Computed values

| formula | symmetry | case | method | result |
|---|---|---|---|---|
| Al3PSb2 | P3m1 | on the lattice of Ga3PSb2 | PET-OMat-S (machine-learned potential) | frequency of the lowest Γ-point optical mode (negative values denote imaginary frequencies) 43.98 cm-1 |
| Cd4ZnSe5 | #119 | - | PET-OMAD-S (machine-learned potential) | frequency of the lowest Γ-point optical mode (negative values denote imaginary frequencies) 33.87 cm-1; direction-averaged lattice contribution to the thermal conductivity at 300 K 5.431 W m⁻¹ K⁻¹; phonon thermal conductivity perpendicular to the c-axis at 300 K 5.972 W m⁻¹ K⁻¹; orientation-averaged phonon thermal conductivity at 300 K for isotopically pure material 5.524 W m⁻¹ K⁻¹ |
| ZrVGe | I4/mmm | - | HSE06 | frequency of the lowest Γ-point optical mode (negative values denote imaginary frequencies) 129.0 cm-1 |
| ZnCrP2O7 | P1 | - | SevenNet-l3i5 (machine-learned potential) | frequency of the lowest Γ-point optical mode (negative values denote imaginary frequencies) 62.85 cm-1 |